DFT-LDA predicts that FeNbF6 (Fm-3m) (+1% biaxial strain parallel to (001)) has a theoretical energy band gap of 0.0 eV. HSE12s gives Ti5VAl2C4 (P3m1) a theoretical energy band gap of 0.0 eV. mTASK gives Sb2Se2Te (R-3m) (shear strain of +1.5% between the [11-20] and [0001] directions) a theoretical energy band gap of 1.0 eV. GW (G0W0 from HSE06) gives Mg3Ga2O6 (R3m) (-1.6% biaxial strain parallel to (0001)) a theoretical energy band gap of 5.4 eV.